formula	symmetry	system	theory	remark	result
amorphous InGaZnO4 (a-InGaZnO4)	-	Ga atom (bonded to 4 O; 3.49 Å from the defect) at an O vacancy holding one H (charge -1; as H on metal; the missing O was bonded to 1 Ga and 2 Zn; nearest metals Ga at 1.8 Å, Zn at 2.1 Å, In at 2.5 Å, Zn at 3.0 Å and Zn at 3.4 Å)	HSE06 on r2SCAN geometries	such values missed their lab check; a learned potential made the glass; metals trap two of the electrons, and in HSE06 such forms are almost never as stable as charge +1; includes a lasting rearrangement of the glass; the sign means little, as η is near 1	gallium-71 quadrupolar coupling C_Q 14.1 MHz
hydroxylated α-cristobalite SiO2(101) with 4.9 single silanols per nm²	-	reaction O-H* + SiMe3Cl + NMe3 → O-SiMe3* + NMe3·HCl (first ligand exchange), 1.63 nm² surface cell	ωB97M-V//r2SCAN+rVV10 with a CCSD(T) cluster correction	not checked against measurements	ΔE_coads, both molecules before reaction, negative means bound -1.44 eV; reaction energy from separated reactants to separated products -0.95 eV; reaction energy to the adsorbed product state, referenced to the separated reactants, before desorption -1.45 eV; energy required to desorb the gaseous product 0.49 eV
diamond cubic elemental silicon	Fd-3m	C–Te defect pair (C_Si–Te_Si), charge 0, atom: Si with 3 Si at 2.32 to 2.35 Å and 1 Te at 2.58 Å, 2.6 Å from the defect	HSE06 ΔSCF on r2SCAN geometries	such values missed their lab check; one k-point can split like atoms by about 0.3 eV; the frozen core may make Si's shifts 10 to 20% too large	E_B(Si 2p) − E_B(Si 2p, perfect crystal) 0.52 eV
polar orthorhombic (Pca21) Hf0.5Zr0.5O2 with Ca on 3.12% of the cation sites and compensating vacancies on 1.56% of the O sites	-	(111) film at +2% biaxial strain, one quasi-random Zr16Hf15CaO63 cell	GGA-PBEsol	not checked against measurements	tr(ε^S)/3 (static, relative) 27.1; out-of-plane static dielectric constant at fixed strain 26.1; average ion-clamped dielectric constant ε_∞ 5.25; ε_a at fixed strain (static, long axis) 22.8; strain-clamped static dielectric constant ε_bb 29.3; static dielectric tensor component ε_33 at fixed strain, with 3 along the polar axis c 29.4
Si(NH2)3-N(CH3)SiH3(aq)	-	prior to attack on the bond marked by the dash	B3LYP-D4/C-PCM	-	silicon–nitrogen separation along the bond to the leaving group 1.738 Å
aminated (001) surface of monoclinic HfO2 with 3.8 bridging NH2 and 3.8 bridging OH groups per nm²	-	O atom (in C2H3O2; bonded to C, and to 2 Hf of the surface) of reacted acetic acid (split into C2H3O2 (on Hf) and H (on N)), adsorbed at an areal density of 0.95/nm²	r2SCAN+rVV10	the surface is metastable, as it has a lower form; other products may be lower	internuclear distance of the oxygen-carbon bond 1.33 Å; shortest O–Hf bond length to the surface 2.24 Å; longest adsorbate–surface O–Hf bond 2.27 Å; height along the surface normal, measured from the adsorbate-free slab's topmost heavy atom 0.0 Å
bare Ru(0001) surface	-	O atom (bonded to 3 Ru of the surface; one of 2 alike) of reacted RuO4 (split into O2Ru (on Ru) and 2 × O (on Ru)), adsorbed at an areal density of 0.99/nm²	RPBE ΔSCF on r2SCAN+rVV10 geometries	its lab check passed, but had no case like this; other products may be lower	O 1s BE (vs. E_F, one-point calibration to experiment) 530.33 eV